DFT results

When orthorhombic PdSe2 in Pbca is calculated with r2SCAN+rVV10, the ⟨ωph⟩ is 158 cm⁻¹, the Debye temperature from the first moment of the phonon density of states is 304 K, the max. phononic bandgap width is 0 cm⁻¹, the ZPE is 29.4 meV/atom and the constant-volume specific heat (Cv, 298 K) is 0.267 kJ/(kg K). We ran r2SCAN+rVV10 on Pt3Rb2S4 in Fmmm, #69 and found that its average phonon frequency of the Rb atoms is 67 cm⁻¹, its average phonon frequency of the Pt atoms is 113 cm⁻¹ and its average phonon frequency of the S atoms is 275 cm⁻¹. When ScRhF6 in R-3 is calculated with DFT-r2SCAN, the average phonon frequency of the Sc atoms is 300 cm⁻¹, the average phonon frequency of the Rh atoms is 261 cm⁻¹ and the average phonon frequency of the F atoms is 316 cm⁻¹. We ran DFT-r2SCAN on Cu2YF6 in C2/m, #12 and found that its average phonon frequency of the Y atoms is 175 cm⁻¹, its average phonon frequency of the Cu atoms is 161 cm⁻¹ and its average phonon frequency of the F atoms is 258 cm⁻¹.